Calculated properties

Within HSE, monoclinic Na2SiSe4 (space group #12) is found to have a calculated electronic band gap of 1.7 eV.
Within r2SCAN+rVV10, monoclinic BaGeS3 (space group #14) is found to have a barycentre of the filled part of the S 3p band referenced to the valence band edge Ev of -2.11 eV.
Within r²SCAN, monoclinic Na2PmHoS4 (space group #10) is found to have an electron effective mass of 0.58 m_0.
tetragonal MgTiPd (space group #129) was studied in r²SCAN, where its Ti 3d partial density of states at the Fermi level per eV per Ti atom equals 0.70 and its Pd 4d partial density of states at the Fermi level per eV per Pd atom equals 0.25.
Within r2SCAN+U, monoclinic Ba2YFeO5 (space group #14) is found to have a bulk modulus K of 79 GPa.
Within r²SCAN, tetragonal YAuSb2 (space group #129) is found to have a first-neighbor distance r(Au–Sb) of 2.87 Å, a Sb–Sb nearest-neighbor distance of 3.08 Å and a first-neighbor distance r(Y–Sb) of 3.17 Å.
Within r2SCAN shifted to the HSE06 gap, monoclinic ErPN2 (space group #11) is found to have a long-wavelength refractive index of 2.56, an ε_inf of 6.58, an index of refraction at 589 nm of 2.19, a long-wavelength birefringence of 0.646, a refractive-index anisotropy at 589 nm of 0.613 and a lowest photon energy with direct absorption coefficient α_dir ≥ 1 μm⁻¹ of 1.04 eV.
Within r²SCAN, tetragonal PuPd2Au4 (space group #139) is found to have a 6d orbital population per Pu atom (occupied states) of 2.4, a centre of gravity of the occupied Pu 6d states with respect to the Fermi energy of -3.85 eV, a 5f orbital population per Pu atom (occupied states) of 5.4, a centre of gravity of the occupied Pu 5f states with respect to the Fermi energy of -1.20 eV, a 4d orbital population per Pd atom (occupied states) of 9.4 and a centre of gravity of the occupied Pd 4d states with respect to the Fermi energy of -2.44 eV.
Within r²SCAN, PdAg2Au2 (space group P-1) is found to have an electronic density of states N(EF) with SO coupling of 0.28 per eV per atom.
rhombohedral Ba2Zn2I (space group #166) was studied in r2SCAN+rVV10, where its magnitude of CQ(Zn) equals 18.1 MHz, its max. NQR freq. (Zn) equals 5.44 MHz, its EFG tensor eigenvalue Vzz for I equals 2.82 ×10²¹ V/m², its asymmetry parameter of the electric field gradient at I equals 0.00, its magnitude of CQ(I) equals 46.9 MHz and its max. NQR freq. (I) equals 14.1 MHz.
hexagonal YAuGe (space group #189) was studied in r²SCAN, where its Drude plasma frequency equals 1.27 eV, its vF,rms equals 3.27 ×10⁵ m/s, its ρλ equals 115 ×10⁻¹⁶ Ω m², its minimum plasma frequency equals 0.93 eV, its maximum Drude plasma frequency equals 1.78 eV and its resistivity × MFP along the best axis equals 60.9 ×10⁻¹⁶ Ω m².
tetragonal Sc2Rh (space group #140) was studied in r²SCAN, where its average Bader volume per Sc atom equals 14.4 Å^3 and its average Bader volume per Rh atom equals 31.1 Å^3.
tetragonal Ti3Au5 (space group #123) was studied in r²SCAN, where its total spin moment (SOC included) equals 1.14 μB per formula unit.
orthorhombic Rh4Pb5 (space group #69) was studied in r²SCAN, where its DOS at EF equals 0.38 per eV per atom.
tetragonal Ga5Al (space group #140) was studied in r²SCAN, where its average Bader volume per Ga atom equals 19.5 Å^3 and its average Bader volume per Al atom equals 12.6 Å^3.
Within r2SCAN+rVV10, monoclinic Cs3LaDy2Se6 (space group #12) is found to have an energy separation ΔE to the next valence band of 0.00 eV.
Within r2SCAN+rVV10, triclinic CuNpO2(TeO3)2 (space group #2) is found to have a density-of-states mass md* for holes of 2.6 m_0, a Nv at 300 K of 1e+20 per cm³ and a valence-band separation Ev1 − Ev2 within the VBM spin channel of 0.07 eV.
Within r²SCAN, Nb5Ga2Ge (space group I4/mcm) is found to have a Drude plasma frequency of 3.16 eV, a vF,rms of 3.94 ×10⁵ m/s, a ρλ of 20.1 ×10⁻¹⁶ Ω m², a minimum plasma frequency of 2.82 eV, a maximum Drude plasma frequency of 3.32 eV and a resistivity × MFP along the best axis of 17.7 ×10⁻¹⁶ Ω m².
rhombohedral La8Rh3IrAu4 (space group #166) was studied in r²SCAN, where its mean atomic volume equals 28 Å³/atom.
orthorhombic Sc7SbS5 (space group #63) was studied in r²SCAN, where its DOS at EF equals 0.64 per eV per atom.
Within r2SCAN+U, monoclinic Ba2YMoO6 (space group #12) is found to have a 5p orbital population per Ba atom (occupied states) of 5.9, a barycentre of the filled part of the Ba 5p band referenced to the valence band edge Ev of -12.31 eV, a 4d orbital population per Y atom (occupied states) of 1.3, a barycentre of the filled part of the Y 4d band referenced to the valence band edge Ev of -3.84 eV, a 4d orbital population per Mo atom (occupied states) of 3.4 and a barycentre of the filled part of the Mo 4d band referenced to the valence band edge Ev of -4.83 eV.
Within r²SCAN, tetragonal Zr2TiZn5 (space group #139) is found to have a 4d orbital population per Zr atom (occupied states) of 3.6, a centre of gravity of the occupied Zr 4d states with respect to the Fermi energy of -1.77 eV, a 3d orbital population per Ti atom (occupied states) of 3.4, a centre of gravity of the occupied Ti 3d states with respect to the Fermi energy of -1.75 eV, a 3d orbital population per Zn atom (occupied states) of 9.9 and a centre of gravity of the occupied Zn 3d states with respect to the Fermi energy of -7.62 eV.
inverse spinel Zn2SnO4 (space group #74) was studied in GW (G₀W₀@r2SCAN), where its calculated minimum direct band gap equals 3.26 eV, its QP renormalization factor Z_VBM equals 0.77, its quasi-particle pole strength at the conduction band bottom equals 0.83, its calculated Eg (with SOC) equals 3.23 eV and its calculated minimum direct band gap with spin-orbit coupling equals 3.26 eV.
monoclinic CsPmTiSe4 (space group #11) was studied in r2SCAN+rVV10, where its first-neighbor distance r(Ti–Se) equals 2.34 Å, its first-neighbor distance r(Pm–Se) equals 2.98 Å and its first-neighbor distance r(Cs–Se) equals 3.50 Å.